rev-vdW-DF2 run on SiF2CH3 adsorbed on Si-terminated tetragonal MoSi2(112) finished: nearest-neighbor distance from adsorbate Si to surface Si = 2.35 Å, adsorbate C–H bond length = 1.10 Å, adsorbate C–Si bond length = 1.86 Å, adsorbate Si–F bond length = 1.61 Å